DFT results

formula & symmetry & case & functional & remark & result \\
\hline
Li$_{2}$TaNbN$_{4}$ (010) surface & C2/m, No. 12 & 4.6 Å film & WC & doubtful: it includes the strain energy of another functional's geometry & surface energy 2.73 J/m2 \\
Ta$_{3}$Nb$_{5}$N$_{8}$ & Pm, No. 6 & lead replacing niobium ($\mathrm{Pb_{Nb}}$) (site 5 of 5), 20% Pb & PBEsol & - & density of states within about 0.4 eV of the Fermi level 0.265 states/eV per atom \\
CdI2-type magnesium iodide & - & atomically thin sheet, 2 layers & LDA (VWN) & - & calculated smallest direct gap 3.710 eV \\
chalcopyrite lithium selenogallate (110) surface & - & 8.3 Å film & MACE-MPA-0 (machine-learned potential) & - & surface energy 0.38 J/m2 \\